Task: estimate the a hydrogen-like model (on r2SCAN's band mass) result for interstitial Li in Sr3CaO4 [Pm-3m] (remark: a hydrogen-like estimate).
Answer: donor CTL below the CB minimum 0.01 eV and distance of the deepest charge transition level from the closer band edge 0.01 eV

Task: estimate the r2SCAN, against HSE06's band edges result for interstitial Cu in BaGe2O5 [Cmce].
Answer: donor CTL below the CB minimum 0.17 eV, acceptor charge transition level referenced to the VBM 3.74 eV and distance of the deepest charge transition level from the closer band edge 1.78 eV

Q: What does r2SCAN+rVV10, against HSE06's band edges give for a N interstitial in Cd1 Sb4 Sn2 Zn1 [No. 82]?
A: The donor CTL below the CB minimum is 0.21 eV and the distance of the deepest charge transition level from the closer band edge is 0.14 eV.

Q: What does r2SCAN, against HSE06's band edges give for N-site P in B9 Mg1 N1 [No. 166]?
A: The donor CTL below the CB minimum is 2.19 eV, the distance of the deepest charge transition level from the closer band edge is 0.18 eV, the defect emission peak energy is 1.67 eV and the classical energy barrier to non-radiative capture at the defect is 1.36 eV.

Task: estimate the r2SCAN, against HSE06's band edges result for a Co interstitial in wurtzite SiC.
Answer: donor CTL below the CB minimum 1.04 eV, acceptor charge transition level referenced to the VBM 2.27 eV and distance of the deepest charge transition level from the closer band edge 1.04 eV

Task: estimate the r2SCAN+rVV10, against HSE06's band edges result for a C interstitial in As2 Ge2 Se5 [No. 164].
Answer: donor CTL below the CB minimum 0.61 eV, acceptor charge transition level referenced to the VBM 0.14 eV and distance of the deepest charge transition level from the closer band edge 0.14 eV

Q: What does a hydrogen-like model (on r2SCAN+rVV10's band mass) give for Cd-site B in Cd2 Te3 Zn1 [No. 9] (remark: a hydrogen-like estimate)?
A: The donor CTL below the CB minimum is 0.01 eV and the distance of the deepest charge transition level from the closer band edge is 0.01 eV.

Q: What does r2SCAN, against HSE06's band edges give for a Br interstitial in ZnGeO3 ilmenite?
A: The donor CTL below the CB minimum is 0.71 eV, the acceptor charge transition level referenced to the VBM is 3.71 eV and the distance of the deepest charge transition level from the closer band edge is 1.54 eV.